Simulation summary

Compound	Symmetry	Method	Remark	Mixing energy relative to Pt2Ge and Pd2Ge in the P-62m structure [meV atom⁻¹]
Pd4Pt2Ge3 (palladium platinum germanide)	Amm2, #38	DFT-r2SCAN	doubtful: the cell and its end members may not have kept one structure	-41.46